Calculations on BaGaN (001) [C2/m, no. 12] with r2SCAN yield a surface energy of 0.87 J/m². With HSE06, we obtain for CdSc$_2$Se$_4$ [Fd$\bar{3}$m, no. 227] a volume of 25.6 Å³ per atom.